{"formula": "Fe3Sb2O4Br4", "sg": "Cmce, orthorhombic", "xc": "r2SCAN+rVV10", "density ρ [g/cm3]": 4.77, "E_compound − E_competing phases [meV/atom]": 56, "cohesive energy [eV per atom]": 4.02}